Calculated properties

Cr2HgBaO8 (R-3, #148)
functional: r2SCAN shifted to the HSE06 gap
static index of refraction (electronic only): 2.17
clamped-ion dielectric permittivity ε(∞): 4.69
real part of the complex refractive index at 589 nm: 2.26
zero-frequency electronic birefringence Δn(0): 0.042
Δn at 589 nm: 0.053
Abbe number Vd: 16

PtAg3 (P4/mmm)
functional: DFT-r2SCAN
unscreened plasma frequency: 7.22 eV
root mean square (RMS) electron velocity on the Fermi surface: 9.95 ×10⁵ m/s
ρ·λ: 9.78 ×10⁻¹⁶ Ω m²
minimum plasma frequency: 6.44 eV
largest intraband plasma frequency: 7.59 eV
resistivity scaling figure of merit ρλ for the best axis: 8.55 ×10⁻¹⁶ Ω m²

Rb3Tl3MgCl8 (R-3m)
functional: r2SCAN+rVV10
theoretical band-gap energy: 4.16 eV

La4AuSn8 (Pmm2), 119Sn Mössbauer spectrum
functional: DFT-r2SCAN
⟨δ⟩ relative to CaSnO3 or SnO2: 2.15 mm/s

Y2Ga2Al (C2/m)
functional: DFT-r2SCAN
electron occupation of the 4d subshell per yttrium atom: 2.1
normalized first moment of the occupied Y 4d projected density of states about EF: -1.93 eV
electron occupation of the 4s subshell per gallium atom: 1.1
normalized first moment of the occupied Ga 4s projected density of states about EF: -6.69 eV
electron occupation of the 4p subshell per gallium atom: 2.4
normalized first moment of the occupied Ga 4p projected density of states about EF: -2.50 eV

Hf4BTe5 (C2/m)
functional: r2SCAN+rVV10
absorption cross section per particle volume (C_abs/V) for a small sphere immersed in water, 400 to 700 nm: 15 μm²/μm³
absorption cross section per particle volume (C_abs/V) for a small sphere immersed in water, 700 to 1350 nm: 6.8 μm²/μm³

Sc3Th5 (P4/mmm, #123)
functional: DFT-r2SCAN
average Bader volume of Th: 37.3 Å^3
average Bader volume of Sc: 16.9 Å^3

MnBe2BaF8 (C2/m, #12)
functional: r2SCAN+U shifted to the HSE06 gap
RI at 589 nm (along a): 1.42
n (E ∥ b, λ = 589 nm): 1.42
refractive index at 589 nm normal to the ab plane: 1.43

Zn2Pd2Ca3As4 (P-3m1, #164)
functional: DFT-r2SCAN
unscreened plasma frequency: 3.58 eV
root mean square (RMS) electron velocity on the Fermi surface: 5.17 ×10⁵ m/s
ρ·λ: 27.5 ×10⁻¹⁶ Ω m²
minimum plasma frequency: 0.64 eV
largest intraband plasma frequency: 4.36 eV
resistivity scaling figure of merit ρλ for the best axis: 18.6 ×10⁻¹⁶ Ω m²

TiP2S8 (P-4n2, #118)
functional: r2SCAN+rVV10
C11: 49.7 GPa
C12: 18.0 GPa
C13: 8.7 GPa
C33: 17.8 GPa
C44: 3.3 GPa
C66: 13.4 GPa

RbAlSe2O8 (P-3m1, #164)
functional: DFT-r2SCAN
electron occupation of the 2p subshell per oxygen atom: 5.0
DOS-weighted average of E − E_VBM over occupied O 2p states: -2.35 eV

Sc4AuInC2 (P-6m2)
functional: DFT-r2SCAN
unscreened plasma frequency: 3.36 eV
root mean square (RMS) electron velocity on the Fermi surface: 4.83 ×10⁵ m/s
ρ·λ: 23.3 ×10⁻¹⁶ Ω m²
minimum plasma frequency: 0.92 eV
largest intraband plasma frequency: 4.06 eV
resistivity scaling figure of merit ρλ for the best axis: 16.1 ×10⁻¹⁶ Ω m²

Al2CuPtY (I4mm, #107)
functional: DFT-r2SCAN
cell volume per atom: 17.8 Å³/atom

Ga2CuIrLa (P4/nmm, #129)
functional: DFT-r2SCAN
electron occupation of the 3d subshell per copper atom: 9.7
normalized first moment of the occupied Cu 3d projected density of states about EF: -3.30 eV
electron occupation of the 4s subshell per gallium atom: 1.2
normalized first moment of the occupied Ga 4s projected density of states about EF: -6.59 eV
electron occupation of the 4p subshell per gallium atom: 2.3
normalized first moment of the occupied Ga 4p projected density of states about EF: -2.89 eV

In8Ba3Ge3 (Immm, #71)
functional: DFT-r2SCAN
colour parameter L*: 84
a* (CIELAB colour): 0.00
CIELAB b*: 0.00
metric chroma C*ab: 0.00

eulytine (bismuth orthosilicate)
functional: DFT-r2SCAN
∂Eg/∂p: 24.0 meV/GPa
theoretical slope of Eg versus the natural logarithm of volume: -1.57 eV
theoretical hydrostatic deformation potential of the lowest direct gap (dE/d ln V): -0.83 eV
bulk modulus: 65.5 GPa

ScTiCu4Zn2 (P4/mmm)
functional: DFT-r2SCAN
unscreened Drude plasma energy: 4.31 eV
minimum unscreened plasma energy over polarizations: 4.15 eV
lowest-energy plasmon: 13.76 eV
−Re(ε)/Im(ε) at a wavelength of 633 nm: 0.20
fraction of incident sunlight absorbed by an opaque specimen: 43 %
visible light transmission (VLT) through a 10 nm film: 39 %

NiFe(BO3)2 (R-3)
functional: r2SCAN+U
volume dependence of the magnetic moment, ∂ln m/∂ln V: 0.40
bulk modulus: 160 GPa

AlCa3P3 (Cmce, #64)
functional: DFT-r2SCAN
electron occupation of the 3p subshell per aluminum atom: 2.0
electron occupation of the 3p subshell per phosphorus atom: 4.7
DOS-weighted average of E − E_VBM over occupied P 3p states: -1.52 eV

AgRbI4 (C2/m, #12)
functional: r2SCAN+rVV10
electron density-of-states effective mass: 1.6 mₑ
CB effective density of states at room temperature: 5.3e+19 per cm³
energy offset of the second conduction band from the first: 1.87 eV
mh: 0.84 mₑ
hole DOS effective mass: 2.5 mₑ
effective density of states in the valence band at room temperature: 1e+20 per cm³

Y6MgSe8 (Fm-3m)
functional: r2SCAN+rVV10
Mg–Se nearest-neighbor distance: 2.78 angstrom
Y–Se nearest-neighbor distance: 2.85 angstrom

La2CaSe4 (Cmcm, #63)
functional: r2SCAN+rVV10
average Bader volume of Ca: 15.3 Å^3
average Bader volume of La: 22.0 Å^3
average Bader volume of Se: 37.8 Å^3

Ga2Ag9Ba3 (Immm, #71)
functional: DFT-r2SCAN
absorption cross section per particle volume (C_abs/V) for a small sphere immersed in water, 400 to 700 nm: 27 μm²/μm³
absorption cross section per particle volume (C_abs/V) for a small sphere immersed in water, 700 to 1350 nm: 5.1 μm²/μm³

CdTmCsTe3 (Cmcm, #63)
functional: r2SCAN+rVV10
rigidity modulus: 15.2 GPa
Young's modulus E: 37.4 GPa
Poisson's ratio (μ): 0.23
density ρ: 6.08 g cm⁻³
bulk modulus: 21.4 GPa
elastic anisotropy (universal index): 0.87
measured: density 6.036 g/cm³ (orthorhombic, calculated from X-ray cell)